Crystal	Space group	Theory	Result
K$_{4}$ZnP$_{2}$	R$\bar{3}$m	r2SCAN+rVV10	enthalpy of formation -0.52 eV per atom
LiSbO$_{3}$	Fddd	hybrid DFT (HSE06)	computed band-gap energy 4.73 eV